K2Mn3S4 (potassium manganese sulfide) in P2/c
functional: r²SCAN
net magnetic moment μ: 0.0 μ_B/atom

ScRe2O6 (scandium rhenium oxide) in P21/c
functional: r²SCAN
PDOS(E_F) of scandium 3d orbitals per eV per atom of Sc: 0.053
PDOS(E_F) of rhenium 5d orbitals per eV per atom of Re: 1.03
PDOS(E_F) of oxygen 2p orbitals per eV per atom of O: 0.13

RbCoMnSe3 (rubidium cobalt manganese selenide) in P21/m
functional: r²SCAN
mean Rb Bader volume: 28.0 Å³
mean Co Bader volume: 13.2 Å³
mean Mn Bader volume: 12.2 Å³
mean Se Bader volume: 33.8 Å³

intermetallic IrPtIn2 in P4/mmm
functional: r²SCAN
Ir 5d electron count per atom (filled states): 8.2
centre of gravity of the occupied Ir 5d states with respect to the Fermi energy: -2.76 eV
Pt 5d electron count per atom (filled states): 9.1
centre of gravity of the occupied Pt 5d states with respect to the Fermi energy: -3.60 eV
In 5s electron count per atom (filled states): 1.0
centre of gravity of the occupied In 5s states with respect to the Fermi energy: -7.37 eV

K2CeNb5O15 in P4/mbm
functional: HSE
computed minimum direct band gap: 2.04 eV

Pt2As2O7 in Fd-3m
functional: r²SCAN
formation energy: -0.7 eV atom⁻¹

CsLiNpO3 (cesium lithium neptunium oxide) in Cmcm
functional: r²SCAN shifted to the HSE06 gap
E_onset (direct absorption, α = 1/μm): 2.97 eV
computed absorption onset energy minus bandgap: 0.04 eV
E_onset (direct absorption, α = 10/μm): 3.07 eV
α at 589 nm (direct transitions only): 0.00 per μm
ideal PCE at 0.5 μm absorber thickness (direct transitions only): 5.0 %

intermetallic Zr4Co3Cu in Pmm2
functional: r²SCAN
largest local spin moment inside an integration sphere: 1.04 μB

C16H13BrO2 in P21
functional: r²SCAN+rVV10
formation energy: -0.1 eV atom⁻¹

Rb2HfS3 (rubidium hafnium sulfide) in Cmcm
functional: r²SCAN+rVV10
electron effective mass along the c axis: 0.28 m_0
effective mass of electrons along the crystallographic a axis: 2.1 m_0
m_e*[010]: 6.4 m_0

C13H14O2 in P21
functional: r²SCAN+rVV10
average partial charge on carbon by Bader partitioning: 0.14 e
average partial charge on hydrogen by Bader partitioning: 0.04 e
average partial charge on oxygen by Bader partitioning: -1.20 e

TlLa2NpO8 (thallium lanthanum neptunium oxide) in P2/m
functional: r²SCAN
m_h* at 11° from [10−1]: 1.5 m_0
hole effective mass at 23° from the normal to the bc plane: 2.2 m_0
b-axis hole mass m_h,b: 2.8 m_0